Computed values

- In4PAs3/AlGaSb2 heterostructure with an anion-first interface and −1% strain in AlGaSb2: HSE06 with PBE spin-orbit shift and PBE potential alignment (remark: positive if it keeps its carrier in the second material) valence band offset 0.431 eV, ΔEc -0.802 eV
- In2ZrBr6 in #128: hybrid DFT (HSE06) calculated bandgap energy 2.91 eV